When Si: silicon with 2 Pt and 2 H added, structure 5f05d8 is calculated with PBEsol, the E_rel (start = 0) is -1.09 eV.